Computed values

| formula | functional | remark | ħ²ω_p² (Drude, E ∥ a) [eV²] | squared Drude plasma frequency (ħω_p)² along c [eV²] |
|---|---|---|---|---|
| delafossite platinum cobaltate | r2SCAN meta-GGA | not checked against measurements | 35.0 | 0.0152 |